First-principles data

Within RPBE//rev-vdW-DF2, the reaction Ru(CH2CHCHCH2)(PhEt)* → Ru(CH2CHCHCH)(PhEt)* + H* on Ru(0001) precovered with 7.5 H per nm² (1.59 nm² cell, PhEt: ethylbenzene) (remark: the barrier may be far too high, as the path may not begin at the reactant's lowest pose) is found to have an energy of the transition state relative to the gas-phase reactant of 0.54 eV and an energy of the transition state less that on the clean surface, both relative to the gas of 0.69 eV.

the reaction Cu(P(CH3)3)(Cp)* → Cu(P(CH3)3)* + (Cp)* on Al-terminated θ-CuAl2(001) precovered with 2.7 CH3CH(CH2)CH3 per nm² (periodic surface cell of 1.83 square nanometres) was studied in r²SCAN+rVV10//rev-vdW-DF2 (remark: the same calculation in rev-vdW-DF2 missed its lab check on clean surfaces' barriers; the saddle has no imaginary mode on a rigid slab; the surface itself rearranges; the layer rearranges into a higher form than its reference, and a lower one may exist; the search may have missed a lower arrangement of the layer), where its energy of the transition state relative to the gas-phase reactant equals -1.94 eV and its energy of the transition state less that on the clean surface, both relative to the gas equals -0.21 eV.

Within optB88-vdW//rev-vdW-DF2, (CH$_{3}$)$_{3}$CNH$_{2}$* dissociation to (CH$_{3}$)$_{3}$CNH* + H* on I/Mo(110) with 5.3 I atoms/nm² (periodic surface cell of 1.12 square nanometres) (remark: the same calculation in rev-vdW-DF2 missed its lab check on clean surfaces' barriers; the layer rearranges into a higher form than its reference, and a lower one may exist; any barrier to entering the layer is left out) is found to have an energy of the transition state relative to the gas-phase reactant of 0.24 eV.

Si$_{3}$H$_{8}$* → SiH$_{3}$SiH$_{2}$* + SiH$_{3}$* on F-precovered, Si-terminated Mo$_{3}$Si(110) (14.8 F/nm²) (periodic surface cell of 1.35 square nanometres) was studied in optB88-vdW//rev-vdW-DF2 (remark: the same calculation in rev-vdW-DF2 missed its lab check on clean surfaces' barriers; the layer has a lower arrangement that the search missed; the surface itself rearranges; counts from the reactant's rearranged layer; the top may be too high, as its layer is in a higher form than the reactant's; may include a further rebuilding of the surface; the barrier may be too low, as DFT didn't follow the whole path; an earlier saddle may be higher), where its energy of the transition state relative to the gas-phase reactant equals 2.64 eV.

the formation of Zn(C$_{2}$H$_{5}$)* and C$_{2}$H$_{5}$* from Zn(C$_{2}$H$_{5}$)$_{2}$* on the (111) facet of Rh already carrying 5.0 C$_{2}$H$_{5}$* per nm² (periodic surface cell of 1.01 square nanometres) was studied in r²SCAN+rVV10//rev-vdW-DF2 (remark: the same calculation in rev-vdW-DF2 missed its lab check on clean surfaces' barriers; the saddle has no imaginary mode on a rigid slab; getting through the layer probably has a higher barrier; the saddle is mainly another motion than the bond's breaking; the slab's lower magnetic state isn't used; the top lies below the separated reactants or products), where its energy of the transition state relative to the gas-phase reactant equals -0.79 eV.

the reaction Ir(MeCp)(chd)* → Ir(cyclo[CH2CHCHCHCHCH])(MeCp)* + H* on Ir(211) precovered with 5.5 H per nm² (1.82 nm² cell, chd: 1,3-cyclohexadiene) was studied in RPBE//rev-vdW-DF2, where its energy of the transition state relative to the gas-phase reactant equals 0.20 eV.

SiH$_{2}$Cl$_{2}$(ads) → SiHCl$_{2}$(ads) + H(ads) on WSi$_{2}$(112) (tetragonal, Si termination, W precoverage 18.5 nm⁻²) (periodic surface cell of 1.24 square nanometres) was studied in optB88-vdW//rev-vdW-DF2 (remark: the same calculation in rev-vdW-DF2 missed its lab check on clean surfaces' barriers; the layer is metastable; only an estimate, as no saddle converged; a reactant or product has no intact minimum; further bonds break past the saddle), where its energy of the transition state relative to the gas-phase reactant equals -3.64 eV.

Within RPBE//rev-vdW-DF2, SiH$_{3}$N(CH$_{3}$)$_{2}$* dissociation to SiH$_{2}$N(CH$_{3}$)$_{2}$* + H* on the Ru/Si termination of CsCl-type RuSi(110), F-precovered at 12.3 nm⁻² (periodic surface cell of 0.97 square nanometres) (remark: the layer has a lower arrangement that the search missed; the surface itself rearranges; counts from the reactant's rearranged layer; may include a further rebuilding of the surface; any barrier to entering the layer is left out) is found to have an energy of the transition state relative to the gas-phase reactant of 0.43 eV.

Within optB88-vdW//rev-vdW-DF2, H elimination from adsorbed H$_{2}$O to adsorbed OH on Si-terminated IrSi(011) (lattice axes b < a < c) carrying 15.3 preadsorbed Si/nm² (periodic surface cell of 1.57 square nanometres) (remark: the same calculation in rev-vdW-DF2 missed its lab check on clean surfaces' barriers; the layer is metastable) is found to have an energy of the transition state relative to the gas-phase reactant of -0.22 eV and an energy of the transition state less that on the clean surface, both relative to the gas of 0.21 eV.